Compound  Space group  Theory  Remark  ΔE relative to R-3m [meV/atom]
CuAu-ordered In0.5Ga0.5Sb  -  SevenNet-l3i5 (machine-learned potential)  -  -136.6
SeS2  P63/mmc  SCAN  doubtful: it includes the strain energy of another functional's geometry  306.3
SrAg3  Pnma  optB88-vdW  doubtful: it includes the strain energy of another functional's geometry  -35.55
ZnSe  P63/mmc  RPA@r2SCAN  -  156.4